DFT results

Q: What does r²SCAN give for TaPt₆Cu in P4/mmm, No. 123?
A: The bulk modulus is 259 GPa.

Task: estimate the r²SCAN result for V3Mn2Fe in P4/mmm.
Answer: bulk modulus 102 GPa

Task: estimate the r²SCAN result for Mn₄GeC₂As in P-6m2, No. 187.
Answer: bulk modulus 154 GPa

Q: What does r²SCAN give for VMo₂ in I4/mmm, No. 139?
A: The bulk modulus is 249 GPa.